Calculated properties

Calculations on the gas-phase reaction MoBr$_4$ + CH$_3$OH → Mo(CH$_3$O)Br$_3$ + HBr with ωB97X-D3(BJ) yield a Δ$_r$S(298 K, 1 bar) of 12.1 J/(mol K) and a ZPE contribution to the enthalpy of reaction of -11.4 kJ/mol.
With ωB97X-D3(BJ), we obtain for the gas-phase ligand exchange SiH2I2 + SiH2I2 → SiHI3 + SiH3I a Δ$_r$S(298 K, 1 bar) of -10.4 J/(mol K) and a ZPE contribution to the enthalpy of reaction of -1.7 kJ/mol.
Calculations on the bimolecular gas-phase abstraction step Br + B(CH$_3$)$_3$ → B(CH$_2$)(CH$_3$)$_2$ + HBr with ωB97X-D3(BJ) yield a Δ$_r$S(298 K, 1 bar) of 31.6 J/(mol K) and a ZPE contribution to the enthalpy of reaction of -16.1 kJ/mol.
Calculations on the formation of Ru(SiCl2F)F4 from RuF5 and SiCl2 via gas-phase insertion with ωB97X-D3(BJ) (remark: a species has a lower, rearranged form) yield a Δ$_r$S(298 K, 1 bar) of -158.5 J/(mol K) and a ZPE contribution to the enthalpy of reaction of 6.5 kJ/mol.
Calculations on the gas-phase reaction TiPh(OMe)3 → Ti(OMe)3 + Ph with PBE0-D3(BJ) (remark: not checked against measurements) yield a ΔS$_{rxn}$ at 298 K and 1 bar of 181 J/(mol K).
Calculations on the gas-phase ligand exchange (hfac)Rh(CO)$_2$ + CH$_3$OH → Rh(CH$_3$O)(CO)$_2$ + hfacH (Hhfac: hexafluoroacetylacetone (enol), hfac: hexafluoroacetylacetonate) with ωB97X-D3(BJ) yield a Δ$_r$S(298 K, 1 bar) of 44.1 J/(mol K) and a ZPE contribution to the enthalpy of reaction of -0.7 kJ/mol.
Calculations on the gas-phase ligand exchange (hfac)Rh(CO)$_2$ + H$_2$O$_2$ → Rh(OOH)(CO)$_2$ + hfacH (Hhfac: hexafluoroacetylacetone (enol), hfac: hexafluoroacetylacetonate) with ωB97X-D3(BJ) yield a Δ$_r$S(298 K, 1 bar) of 31.6 J/(mol K) and a ZPE contribution to the enthalpy of reaction of 3.0 kJ/mol.
Calculations on the gas-phase silylation reaction Al(N(CH$_3$)$_2$)3 + Si$_2$H$_6$ → Al(N(CH$_3$)$_2$)2(SiH$_3$) + SiH$_3$N(CH$_3$)$_2$ with ωB97X-D3(BJ) yield a Δ$_r$S(298 K, 1 bar) of 37.3 J/(mol K) and a ZPE contribution to the enthalpy of reaction of 1.8 kJ/mol.
Calculations on the insertion reaction TaCl$_5$ + GeH$_2$ → Ta(GeH$_2$Cl)Cl$_4$ in the gas phase with ωB97X-D3(BJ) (remark: the bond is only partly broken in the product) yield a Δ$_r$S(298 K, 1 bar) of -154.9 J/(mol K) and a ZPE contribution to the enthalpy of reaction of 14.6 kJ/mol.
With ωB97X-D3(BJ), we obtain for the gas-phase abstraction SiH(N(CH3)2)3 + OH → Si(N(CH3)2)3 + H2O a Δ$_r$S(298 K, 1 bar) of 25.5 J/(mol K).
With ωB97X-D3(BJ), we obtain for the gas-phase ligand exchange ZrH2Cl2 + SiH4 → ZrH3Cl + SiH3Cl a Δ$_r$S(298 K, 1 bar) of 8.8 J/(mol K) and a ZPE contribution to the enthalpy of reaction of -2.3 kJ/mol.
With ωB97X-D3(BJ), we obtain for the gas-phase reaction Hf(OH)I$_3$ + H$_2$O → Hf(OH)$_2$I$_2$ + HI a Δ$_r$S(298 K, 1 bar) of 12.3 J/(mol K) and a ZPE contribution to the enthalpy of reaction of -10.5 kJ/mol.